Calculated properties

SevenNet-0 (machine-learned potential) gives CuGeNS (P6$_3$mc) (remark: without LO-TO splitting) a top optical phonon of 887 cm⁻¹.